First-principles data

Sn7GeO16 (Immm), Al substituting for Ge (AlGe) by r²SCAN with HSE06 band edges (remark: further charges may be stable) → unpaired electrons (charge 0) 1, unpaired electrons (charge -1) 0.00
monoclinic strontium aluminate, Cr substituting for Al (CrAl), site 2a at 0.22 0.32 0.71 by r²SCAN with HSE06 band edges → unpaired electrons (charge +3) 0.00, unpaired electrons (charge +2) 1, unpaired electrons (charge +1) 2, unpaired electrons (charge 0) 3, unpaired electrons (charge -1) 4